Calculations on an antipolar Pbca Hf0.5Zr0.5O2 (210) slab in vacuum (8 cation layers) (cations ordered in alternating Hf and Zr planes, 6 H2O added to each face of the 73 Å² surface cell, Miller indices for a 10.0 × 5.2 × 5.1 Å cell) with one-shot HSE06 on r2SCAN+rVV10 orbitals and geometries (remark: not checked against measurements; sensitive to the arrangement of H; the k-mesh can miss a band edge) yield an ionisation energy (face with the higher vacuum level) of 7.17 eV, an ionisation energy (face with the lower vacuum level) of 7.02 eV, an electron affinity (face with the higher vacuum level) of 1.36 eV, an electron affinity (face with the lower vacuum level) of 1.21 eV and a calculated band gap (counting any surface states) of 5.81 eV.
With LAK on r2SCAN geometries, we obtain for an O atom (bonded to 2 Ga and 1 Zn; 3.36 Å from the defect) at an O vacancy holding one H (charge +1; as H on metal; the missing O was bonded to 2 Ga and 2 Zn; nearest metals Zn at 1.7 Å, Ga at 1.9 Å, Ga at 2.3 Å, Zn at 2.4 Å and Ga at 3.4 Å) in amorphous phase of In-Ga-Zn-O with 1:3:2 cation stoichiometry (remark: such values missed their lab check; a learned potential made the glass) a quadrupole coupling C_Q of ¹⁷O of 4.24 MHz.